Sn<sub>5</sub>SiP<sub>6</sub> [No. 8] / HSE06+D3(BJ) (remark: doubtful: it includes the strain energy of another functional's geometry) / energy of mixing from SiP and SnP in the R3m structure 20.19 meV/atom